First-principles data

tungsten carbide (P6̄m2), molybdenum atoms randomly occupying tungsten lattice sites, 11.8 per 100 lattice sites, or 24% of the W sites by PBEsol → root-mean-square displacement of atoms from their ideal lattice positions 0.01 Å, largest principal strain against the equal-volume perfect lattice in any cell, good to 2 points 0.1 %
indium zinc oxide (amorphous, 1 In per 5 Zn), O atom (bonded to 1 In and 2 Zn at 1.91 to 2.02 Å), defect-free, quenched sample 6 by r2SCAN (remark: such values missed their lab check; a learned potential made the glass) → ¹⁷O quadrupolar coupling constant C_Q 4.55 MHz, ηQ 0.12